First-principles data

* ZrSi2 in Cmcm, orthorhombic, cleavage fracture on (010) planes, C49 structure, axes c < a < b, with a stepped cut in a cell of 3.67 × 7.37 Å: r2SCAN (remark: not checked against measurements) work of cleavage into two relaxed surfaces with the energetically most favourable structure found at the r2SCAN level 3.12 J m⁻²
* VC in Fm-3m, cubic, cleavage fracture on (110) planes, stepped cut, 4.14 × 5.86 Å cell: r2SCAN+rVV10 on r2SCAN geometries (remark: not checked against measurements; r2SCAN probably overstates the clean faces' magnetism; the slab has begun to turn into another phase) work of cleavage into two relaxed surfaces with the energetically most favourable structure found at the r2SCAN level 5.22 J m⁻²